Calculated properties

r2SCAN+rVV10 predicts that Sn3PtSSe7 [Cm] has a volume of 24.7 A^3/atom.

SevenNet-l3i5 (machine-learned potential) gives CrO [P-62m, no. 189] (remark: not the ground state) a volume of 11.3 A^3/atom.